Computed values

| Crystal | System | Theory | Remark | Result |
|---|---|---|---|---|
| protolysis SiF2(CH3)(N(CH3)2) + HF → SiF3N(CH3)2 + CH4 (gas phase) | - | PBE0-D3(BJ)//ωB97X-D3(BJ) | the same calculation in ωB97M-V missed its lab check on activation energies | enthalpy barrier at 298 K with respect to the free reactants on the singlet potential energy surface 120.8 kJ mol⁻¹ |
| homogeneous gas-phase step Sb(N(CH3)2)3 + NH2 ⟶ NH3 + Sb(CH3NCH2)(N(CH3)2)2 | - | ωB97M-V//ωB97X-D3(BJ) | this method missed its lab check on activation energies | enthalpy of activation at 298 K (doublet pathway, from separated reactants) 12.2 kJ mol⁻¹ |
| gas-phase insertion Pt(CH3)3Cp + SiF2 → Pt(SiF2CH3)(CH3)2Cp | - | ωB97M-V//ωB97X-D3(BJ) | this method missed its lab check on activation energies; spin-contaminated | enthalpy barrier at 298 K with respect to the free reactants on the singlet potential energy surface 98.2 kJ mol⁻¹ |
| gas-phase ligand-exchange reaction SiF4 + BBr3 → SiBrF3 + BBr2F | - | ωB97M-V//ωB97X-D3(BJ) | not checked against measurements | enthalpy barrier at 298 K with respect to the free reactants on the singlet potential energy surface 106.5 kJ mol⁻¹ |
| protonolysis reaction MoO2F2(g) + H2O2(g) → MoO2(OOH)F(g) + HF(g) | - | r²SCAN-D4//ωB97X-D3(BJ) | the same calculation in ωB97M-V missed its lab check on activation energies | enthalpy barrier at 298 K with respect to the free reactants on the singlet potential energy surface 7.6 kJ mol⁻¹ |
| gas-phase abstraction Mo((CH3)3CN)2Cl2 + CH3 → Mo((CH3)3CN)2Cl + CH3Cl | - | ωB97M-V//ωB97X-D3(BJ) | this method missed its lab check on activation energies | enthalpy of activation at 298 K (doublet pathway, from separated reactants) 87.3 kJ mol⁻¹ |
| gas-phase ligand-exchange reaction MoO2F2 + SiH(CH3)3 → MoH(O)2F + SiF(CH3)3 | - | r²SCAN-D4//ωB97X-D3(BJ) | not checked against measurements | enthalpy barrier at 298 K with respect to the free reactants on the singlet potential energy surface 41.0 kJ mol⁻¹ |
| the gas-phase oxidative addition Co(CH2CHCH2)(CO)2 + CH3CH2I → Co(CH2CHCH2)(C2H5)I(CO)2 | - | r²SCAN-D4//ωB97X-D3(BJ) | the same calculation in ωB97M-V missed its lab check on activation energies; backside and radical paths weren't searched | enthalpy barrier at 298 K with respect to the free reactants on the singlet potential energy surface 86.4 kJ mol⁻¹ |
| gas-phase protolysis Si(CH3)(N(CH3)2)(NH2)2 + NH3 → Si(N(CH3)2)(NH2)3 + CH4 | - | PW6B95-D3(BJ)//ωB97X-D3(BJ) | the same calculation in ωB97M-V missed its lab check on activation energies | enthalpy barrier at 298 K with respect to the free reactants on the singlet potential energy surface 179.7 kJ mol⁻¹ |
| gas-phase protolysis Mo((CH3)3CN)2Cl2 + HI → Mo((CH3)3CN)2ClI + HCl | - | r²SCAN-D4//ωB97X-D3(BJ) | the same calculation in ωB97M-V missed its lab check on activation energies | enthalpy barrier at 298 K with respect to the free reactants on the singlet potential energy surface 20.7 kJ mol⁻¹ |
| reaction of ZrF4 with SiH2Cl2 to form Zr(SiHCl2)F3 and HF in the gas phase | - | r²SCAN-D4//ωB97X-D3(BJ) | not checked against measurements; the saddle lies below the separated products | enthalpy barrier at 298 K with respect to the free reactants on the singlet potential energy surface 187.3 kJ mol⁻¹ |
| gas-phase ligand-exchange reaction TiF4 + SiCl(CH3)3 → TiClF3 + SiF(CH3)3 | - | PW6B95-D3(BJ)//ωB97X-D3(BJ) | not checked against measurements | enthalpy barrier at 298 K with respect to the free reactants on the singlet potential energy surface 65.1 kJ mol⁻¹ |
| gas-phase protolysis MoH2Cp2 + (CH3)3CNH2 → MoH((CH3)3CNH)Cp2 + H2 | - | ωB97M-V//ωB97X-D3(BJ) | this method missed its lab check on activation energies | enthalpy barrier at 298 K with respect to the free reactants on the singlet potential energy surface 275.3 kJ mol⁻¹ |
| the gas-phase protolysis WF3I3 + HI → WF2I4 + HF | - | r²SCAN-D4//ωB97X-D3(BJ) | the same calculation in ωB97M-V missed its lab check on activation energies | enthalpy barrier at 298 K with respect to the free reactants on the singlet potential energy surface 72.6 kJ mol⁻¹ |
| gas-phase abstraction Ru(EtCp)(dmpd) + F → Ru(CH3C(CH2)CHC(CH2)CH2)(EtCp) + HF | dmpd: 2,4-dimethylpentadienyl | PW6B95-D3(BJ)//ωB97X-D3(BJ) | the same calculation in ωB97M-V missed its lab check on activation energies | enthalpy of activation at 298 K (doublet pathway, from separated reactants) -125.9 kJ mol⁻¹ |
| gas-phase elimination of Hacac (enol acetylacetone) from Ir(acac)(cod) + HCOOH, forming Ir(HCOO)(cod) | Hacac: acetylacetone (enol), acac: acetylacetonate, cod: 1,5-cyclooctadiene | r²SCAN-D4//ωB97X-D3(BJ) | the same calculation in ωB97M-V missed its lab check on activation energies; the saddle lies below the separated products | enthalpy barrier at 298 K with respect to the free reactants on the singlet potential energy surface -15.1 kJ mol⁻¹ |
| protonolysis reaction Hf(OH)3I(g) + H2O(g) → Hf(OH)4(g) + HI(g) | - | CCSD(T)//ωB97X-D3(BJ) | the same calculation in ωB97M-V missed its lab check on activation energies; the saddle lies below the separated products; its basis overbinds saddles with such heavy atoms, so the barrier is probably too low | enthalpy barrier at 298 K with respect to the free reactants on the singlet potential energy surface 21.1 kJ mol⁻¹ |
| protonolysis reaction AlH(CH3)2 + CH3CH(CH3)OH → Al(CH3CH(CH3)O)(CH3)2 + H2 in the gas phase | - | r²SCAN-D4//ωB97X-D3(BJ) | the same calculation in ωB97M-V missed its lab check on activation energies | enthalpy barrier at 298 K with respect to the free reactants on the singlet potential energy surface -57.7 kJ mol⁻¹ |
| reaction of SiBr4 with Si2Cl6 to form SiBr3SiCl3 and SiBrCl3 in the gas phase | - | ωB97M-V//ωB97X-D3(BJ) | not checked against measurements | enthalpy barrier at 298 K with respect to the free reactants on the singlet potential energy surface 314.8 kJ mol⁻¹ |
| protonolysis reaction Ga(CH3)(NH2)2(g) + NH3(g) → Ga(NH2)3(g) + CH4(g) | - | ωB97M-V//ωB97X-D3(BJ) | this method missed its lab check on activation energies | enthalpy barrier at 298 K with respect to the free reactants on the singlet potential energy surface 108.6 kJ mol⁻¹ |
| protonolysis reaction Rh(NH2)F5(g) + NH3(g) → Rh(NH2)2F4(g) + HF(g) | - | PBE0-D3(BJ)//ωB97X-D3(BJ) | the same calculation in ωB97M-V missed its lab check on activation energies; spin-contaminated | Δ‡H at 298 K (quartet path, vs. separated reactants) -11.2 kJ mol⁻¹ |
| gas-phase ligand transfer Sb(N(CH3)2)3 + Al(CH3)3 -> Sb(N(CH3)2)2(CH3) + Al(N(CH3)2)(CH3)2 | - | ωB97M-V//ωB97X-D3(BJ) | not checked against measurements | enthalpy barrier at 298 K with respect to the free reactants on the singlet potential energy surface -14.6 kJ mol⁻¹ |
| the gas-phase insertion SiF4 + GeH2 → GeH2FSiF3 | - | r²SCAN-D4//ωB97X-D3(BJ) | the same calculation in ωB97M-V missed its lab check on activation energies | enthalpy barrier at 298 K with respect to the free reactants on the singlet potential energy surface 21.6 kJ mol⁻¹ |
| the gas-phase abstraction Cu(hfac)(vtms) + CH3 → Cu(Si(CH2)(CH3)2(CHCH2))(hfac) + CH4 | hfac: hexafluoroacetylacetonate, vtms: vinyltrimethylsilane, SiC5H12 | r²SCAN-D4//ωB97X-D3(BJ) | the same calculation in ωB97M-V missed its lab check on activation energies | enthalpy of activation at 298 K (doublet pathway, from separated reactants) 28.9 kJ mol⁻¹ |
| protonolysis reaction InCl3(g) + CH3SH(g) → In(CH3S)Cl2(g) + HCl(g) | - | ωB97M-V//ωB97X-D3(BJ) | this method missed its lab check on activation energies; the saddle lies below the separated products | enthalpy barrier at 298 K with respect to the free reactants on the singlet potential energy surface -4.2 kJ mol⁻¹ |
| formation of RhH(Me-amd)(SH)(CO)2 from Rh(Me-amd)(CO)2 and H2S by gas-phase oxidative addition | Me-amd: N,N'-dimethylacetamidinate | PW6B95-D3(BJ)//ωB97X-D3(BJ) | the same calculation in ωB97M-V missed its lab check on activation energies | enthalpy barrier at 298 K with respect to the free reactants on the singlet potential energy surface 72.4 kJ mol⁻¹ |
| gas-phase addition WOF4 + SiH3N(CH3)2 → W(N(CH3)2)(SiH3O)F4 | - | PW6B95-D3(BJ)//ωB97X-D3(BJ) | not checked against measurements | enthalpy barrier at 298 K with respect to the free reactants on the singlet potential energy surface 14.6 kJ mol⁻¹ |
| protonolysis reaction SiHCl(CH3)2(g) + HCl(g) → SiHCl2CH3(g) + CH4(g) | - | CCSD(T)//ωB97X-D3(BJ) | the same calculation in ωB97M-V missed its lab check on activation energies | enthalpy barrier at 298 K with respect to the free reactants on the singlet potential energy surface 164.3 kJ mol⁻¹ |
| gas-phase protolysis Ta((CH3)3CN)(N(CH3)2)3 + (CH3)3CNH2 → Ta((CH3)3CNH)((CH3)3CN)(N(CH3)2)2 + HN(CH3)2 | - | PW6B95-D3(BJ)//ωB97X-D3(BJ) | the same calculation in ωB97M-V missed its lab check on activation energies | enthalpy barrier at 298 K with respect to the free reactants on the singlet potential energy surface 13.6 kJ mol⁻¹ |
| O + In(CH3)3 → OH + In(CH2)(CH3)2 (abstraction, gas phase) | - | PW6B95-D3(BJ)//ωB97X-D3(BJ) | the same calculation in ωB97M-V missed its lab check on activation energies; the saddle lies below the separated products | 298 K activation enthalpy for the triplet channel measured from the separated-reactant asymptote -57.7 kJ mol⁻¹ |
| protonolysis reaction Si(CH3)(OH)3(g) + H2O(g) → Si(OH)4(g) + CH4(g) | - | CCSD(T)//ωB97X-D3(BJ) | the same calculation in ωB97M-V missed its lab check on activation energies | enthalpy barrier at 298 K with respect to the free reactants on the singlet potential energy surface 162.5 kJ mol⁻¹ |
| H + RhH(PF3)4 → H2 + Rh(PF3)4 (abstraction, gas phase) | - | PW6B95-D3(BJ)//ωB97X-D3(BJ) | the same calculation in ωB97M-V missed its lab check on activation energies | enthalpy of activation at 298 K (doublet pathway, from separated reactants) -3.4 kJ mol⁻¹ |